Simulation summary

Formula & Space group & Method & Remark & Result \\
\hline
La2PS & R-3m & r2SCAN+rVV10 & - & mass density 5.35 g cm⁻³; energy relative to competing phases -4 meV per atom; cohesive energy Ec 5.97 eV per atom; electronic density of states at the Fermi level N(EF) 0.36 per eV per atom \\
NbRb₃Se₄ & #62 & r2SCAN+rVV10 & - & mass density 3.97 g cm⁻³; energy relative to competing phases -108 meV per atom; cohesive energy Ec 3.85 eV per atom \\
NiSb₂ & #58 & r²SCAN & - & net magnetic moment μ 0.00 μ_B/atom \\
CuAgP₂S₂ & #11 & HSE06 & - & calculated bandgap 0.57 eV \\
Pd2AgBi & Fm-3m & r2SCAN+rVV10 & - & mean E_vac for a set of vacancies 0.55 eV \\
Zn₄Mg₆Ac & #187 & r²SCAN & - & compression modulus 52 GPa \\
PtFeSb₄(21-1) & #14 & r²SCAN & - & electron work function 4.61 eV \\
Ti₆C₅ & #12 & LDA & - & shear modulus 179 GPa; E-modulus 427 GPa \\
Sc₁₅C₁₉ & #128 & r²SCAN & - & mass density 3.61 g cm⁻³; energy relative to competing phases -1 meV per atom; cohesive energy Ec 6.59 eV per atom; electronic density of states at the Fermi level N(EF) 0.27 per eV per atom \\
Ti₅HfC₃ & #12 & r²SCAN & - & mean atomic volume 13.9 Å³ per atom \\
Hf2Mn3Si & P63/mmc & r²SCAN & - & heat of formation -0.41 eV per atom \\
Ti₂Hf(10-11) & #191 & r²SCAN & on (10−11), next to Hf and Ti & H₂O dissociated-state energy with the fragments next to each other (r2SCAN meta-GGA) -3.55 eV \\